DFT results

Formula  Space group  observed  Method  Result
Ni9InSi2  P4/mmm  -  DFT-r2SCAN  mean Bader atomic volume of nickel 10.9 Å3; mean Bader atomic volume of indium 13.8 Å3; mean Bader atomic volume of silicon 10.8 Å3
BaMg₆Sn₂  P4/mmm, #123  -  DFT-r2SCAN  formation enthalpy -0.29 eV/atom
Nb₃V  Cmcm, #63  -  DFT-r2SCAN  electronic DOS at the Fermi energy 1.09 per eV per atom
C19H13BrO  P-1  -  r2SCAN+rVV10  me* at 8° from [1−10] 8.4 m0; me* at 21° from [110] 16 m0
Cs₃Ag₂PuCl₉  P-3m1, #164  -  r2SCAN+U  main component Vzz of the EFG tensor at Ag -1.34 ×10²¹ V/m²; asymmetry parameter of the electric field gradient at Ag 0.76
C₁₃H₈Br₂ClN₃O₂  P-1, #2  -  r2SCAN+rVV10 shifted to the HSE06 gap  energy at which direct absorption first reaches 1 per micrometre 2.98 eV; calculated onset energy in excess of the band gap Eg 0.05 eV; energy at which direct absorption first reaches 10 per micrometre 3.18 eV; optical absorption coefficient for vertical transitions at a wavelength of 589 nm 0.00 per μm; ideal solar cell efficiency for a 0.5 μm thick absorber with direct absorption only 4.7 %
C₁₂H₁₂Br₂N₄O₃  P2₁, #4  -  r2SCAN+rVV10  me* along b 27 m0
La₂GaSe  Cmcm, #63  -  r2SCAN+rVV10  real part of the relative permittivity at 633 nm 2.2; imaginary part of the dielectric function at 633 nm 11
Ti₆Rh₅Pd  Immm, #71  -  DFT-r2SCAN  distance between the nearest titanium and rhodium atoms 2.67 Å; distance between the nearest titanium and palladium atoms 2.73 Å
RbGdSiS₄  Pnma, #62  RbGdSiS4 (orthorhombic): density = 3.696 g/cm³ (single crystal, calculated from X-ray cell)  r2SCAN+rVV10  ΔE_hull 8 meV per atom; cohesive energy Ec 4.83 eV/atom; mass density 3.75 g/cc
NiCo₃Te₈  R-3m, #166  -  r2SCAN+rVV10  Ni-3d N(EF) per eV per Ni atom 0.25; Co-3d N(EF) per eV per Co atom 0.44; Te-5s N(EF) per eV per Te atom 0.007; Te-5p N(EF) per eV per Te atom 0.37
BaYCuCoO₅  P4mm, #99  -  DFT-r2SCAN  critical temperature for antiferromagnetic order 487 K; mean-field transition temperature TMF 892 K; θCW -960 K; magnon band width 491 meV; max. magnon speed 64 km s⁻¹; minimum spin-wave velocity 24 km s⁻¹
Y4SnGeN2  P-6m2  -  DFT-r2SCAN  real part of the relative permittivity at 633 nm -2.3; imaginary part of the dielectric function at 633 nm 12
Sc₃MgN  C2/m, #12  -  DFT-r2SCAN  abs(CQ) for N 0.339 MHz; highest ν_NQR(N) 0.266 MHz
Cu15Nb2V3S20  P-42m  -  r2SCAN shifted to the HSE06 gap  refractive index perpendicular to the c axis at 589 nm 2.91; refractive index nc at 589 nm 2.90
RbKAgBr3  P21/m  -  DFT-HSE06  calculated minimum direct band gap 3.78 eV; calculated energy gap including spin-orbit interaction 3.69 eV
Ca₃Rh₂Bi₃  Cmcm, #63  -  r2SCAN+rVV10  L* 71; colour parameter a* 4; b* 6; C*ab 7
Na4NdSm3Se8  R-3m  -  r2SCAN+rVV10  V/N 26.3 Å^3/atom
ScHf₂B₆  P6/mmm, #191  -  DFT-r2SCAN  L* 72; colour parameter a* 0.00; b* -5; C*ab 5
La₂MgCrO₆  P-1, #2  -  r2SCAN+U  mean Bader atomic volume of lanthanum 17.4 Å3; mean Bader atomic volume of magnesium 4.3 Å3; mean Bader atomic volume of chromium 6.5 Å3; mean Bader atomic volume of oxygen 12.0 Å3
Zr₅CS₅  C2/m, #12  -  DFT-r2SCAN  Zr-4d N(EF) per eV per Zr atom 0.50; C-2p N(EF) per eV per C atom 0.047; S-3p N(EF) per eV per S atom 0.070
TlFe₂Cl₈  C2/m, #12  -  r2SCAN+U+rVV10  number of 6s electrons per thallium atom in filled states 1.5; occupied Tl 6s band center relative to the valence band maximum -4.41 eV; number of 6p electrons per thallium atom in filled states 1.1; number of 3d electrons per iron atom in filled states 5.9; occupied Fe 3d band center relative to the valence band maximum -6.00 eV; number of 3p electrons per chlorine atom in filled states 5.4
TiSe₂  R-3m, #166  -  r2SCAN+rVV10  ρλ figure of merit along the worst transport axis 279 ×10⁻¹⁶ Ω m²
Ti₅NbC₆  C2/m, #12  -  DFT-r2SCAN  number of 3d electrons per titanium atom in filled states 2.7; number of 4d electrons per niobium atom in filled states 3.8; number of 2p electrons per carbon atom in filled states 3.3; C 2p-band center vs. EF (occupied states) -3.50 eV